We ran PBEsol on yttrium monotelluride [P4/nmm] and found that its logarithmically averaged phonon energy ħω_log is 9.6 meV, its defect-free London length λ$_{L}$ is 58 nm, its intrinsic coherence length ξ$_{0}$ is 1396 nm and its electron–phonon coupling constant times mean square phonon energy is 62 meV². We ran PBEsol on intermetallic Zr$_{2}$TiTc$_{2}$ [I4/mmm] and found that its logarithmically averaged phonon energy ħω_log is 14.9 meV, its defect-free London length λ$_{L}$ is 62 nm, its intrinsic coherence length ξ$_{0}$ is 25 nm, its relative width of the superconducting gap distribution on the Fermi surface is 66 % and its electron–phonon coupling constant times mean square phonon energy is 288 meV². When Mg2RhH6 [Fm-3m] is calculated with PBEsol, the logarithmically averaged phonon energy ħω_log is 66.8 meV, the defect-free London length λ$_{L}$ is 67 nm, the intrinsic coherence length ξ$_{0}$ is 4 nm, the relative width of the superconducting gap distribution on the Fermi surface is 11 % and the electron–phonon coupling constant times mean square phonon energy is 12452 meV². When intermetallic LaIr$_{2}$Al [R$\bar{3}$m] is calculated with PBEsol, the logarithmically averaged phonon energy ħω_log is 10.5 meV, the defect-free London length λ$_{L}$ is 92 nm, the intrinsic coherence length ξ$_{0}$ is 526 nm and the electron–phonon coupling constant times mean square phonon energy is 86 meV². We ran PBEsol on potassium yttrium palladium phosphide (KYPd$_{2}$P$_{2}$) [P6$_{3}$/mmc] and found that its logarithmically averaged phonon energy ħω_log is 13.9 meV, its defect-free London length λ$_{L}$ is 56 nm, its intrinsic coherence length ξ$_{0}$ is 106 nm, its relative width of the superconducting gap distribution on the Fermi surface is 24 % and its electron–phonon coupling constant times mean square phonon energy is 235 meV². When cubic perovskite BaNbO3 [Pm-3m] is calculated with PBEsol, the logarithmically averaged phonon energy ħω_log is 36.8 meV and the electron–phonon coupling constant times mean square phonon energy is 432 meV². When intermetallic Ti$_{4}$Re$_{3}$Al [Im$\bar{3}$m] is calculated with PBEsol, the logarithmically averaged phonon energy ħω_log is 22.3 meV, the defect-free London length λ$_{L}$ is 52 nm, the intrinsic coherence length ξ$_{0}$ is 119 nm, the relative width of the superconducting gap distribution on the Fermi surface is 71 % and the electron–phonon coupling constant times mean square phonon energy is 382 meV². We ran PBEsol on scandium titanium nitride (ScTiN$_{2}$) [R$\bar{3}$m] and found that its logarithmically averaged phonon energy ħω_log is 43.7 meV, its defect-free London length λ$_{L}$ is 40 nm, its intrinsic coherence length ξ$_{0}$ is 519 nm, its relative width of the superconducting gap distribution on the Fermi surface is 54 % and its electron–phonon coupling constant times mean square phonon energy is 1073 meV². We ran PBEsol on intermetallic HfBe$_{2}$ [P6$_{3}$/mmc] and found that its logarithmically averaged phonon energy ħω_log is 25.3 meV and its electron–phonon coupling constant times mean square phonon energy is 392 meV². When hafnium niobium lead carbide (Hf$_{3}$NbPb$_{2}$C$_{2}$) [P3m1] is calculated with PBEsol, the logarithmically averaged phonon energy ħω_log is 16.1 meV, the defect-free London length λ$_{L}$ is 53 nm, the intrinsic coherence length ξ$_{0}$ is 431 nm, the relative width of the superconducting gap distribution on the Fermi surface is 140 % and the electron–phonon coupling constant times mean square phonon energy is 393 meV². We ran PBEsol on osmium diboride [P6$_{3}$/mmc] and found that its logarithmically averaged phonon energy ħω_log is 22.4 meV, its defect-free London length λ$_{L}$ is 64 nm, its intrinsic coherence length ξ$_{0}$ is 71 nm, its relative width of the superconducting gap distribution on the Fermi surface is 88 % and its electron–phonon coupling constant times mean square phonon energy is 927 meV². We ran PBEsol on Sr2RhGe [P4/nmm] and found that its logarithmically averaged phonon energy ħω_log is 10.6 meV and its electron–phonon coupling constant times mean square phonon energy is 31 meV².